Simulation summary

ωB97X-D3(BJ) predicts that the reactant complex of the gas-phase ligand exchange Pt(CH3)2(cod) + Al(CH3)2Cl → Pt(CH3)(cod)Cl + Al(CH3)3 (singlet; cod: 1,5-cyclooctadiene) has a r(Pt–C) of the scissile bond of 2.05 angstrom, a Pt-C Mayer bond order (bond broken by the reaction) of 0.98, a r(Al–Cl) of the scissile bond of 2.18 angstrom, an Al-Cl Mayer bond order (bond broken by the reaction) of 0.93, a r_Pt–Cl (bond formed during the reaction) of 3.66 angstrom and a Mayer bond order (MBO) of the Pt–Cl bond created during the reaction of 0.03.

ωB97X-D3(BJ) gives the product complex of the gas-phase protolysis Pt(CH3)3Cp + HCOOH → Pt(HCOO)(CH3)3 + CpH (singlet) a r(Pt–C) of the scissile bond of 2.56 angstrom, a Pt-C Mayer bond order (bond broken by the reaction) of 0.44, a r(H–O) of the scissile bond of 4.12 angstrom, a H-O Mayer bond order (bond broken by the reaction) of 0.00, a r_Pt–O (bond formed during the reaction) of 2.24 angstrom and a Mayer bond order (MBO) of the Pt–O bond created during the reaction of 0.59.

ωB97X-D3(BJ) predicts that the transition state of the gas-phase protolysis Pt(MeCp)(CH3)3 + CH3CH2OH → Pt(CH3CH2O)(CH3)3 + MeCpH (singlet path; MeCpH: 1-methylcyclopentadiene) has a length of the breaking Pt–C bond of 2.40 angstrom, a Mayer bond order of the breaking Pt–C bond of 0.61, a length of the breaking H–O bond of 1.43 angstrom, a Mayer bond order of the breaking H–O bond of 0.24, a length of the forming Pt–O bond of 2.11 angstrom and a Mayer bond order (MBO) of the Pt–O bond being formed of 0.40.

ωB97X-D3(BJ) predicts that the gas-phase ligand exchange Pt(CH3)2(cod) + Al(C2H5)3 → Pt(C2H5)(CH3)(cod) + Al(C2H5)2(CH3) (cod: 1,5-cyclooctadiene) has a Pt-C distance (new bond, first product) of 2.06 angstrom, a Mayer bond order (MBO) of the newly formed Pt–C bond in the first product of 0.90, a first product's Hirshfeld charge on platinum of 0.36 e, an Al–C internuclear separation for the new bond in the second-listed product of 1.96 angstrom, a MBO of the newly formed Al–C bond in product 2 of 1.08 and a Hirshfeld charge of the aluminum atom in the second product of 0.58 e.